First-principles data

| crystal | symmetry | case | method | result |
|---|---|---|---|---|
| PdSeS | Pca21 | (100) surface, 11.7 Å film | PBEsol | surface energy γ 0.64 J/m^2 |
| CuPdSn<sub>8</sub> | C222 | - | BLYP | E<sub>form</sub> 0.08 eV/atom |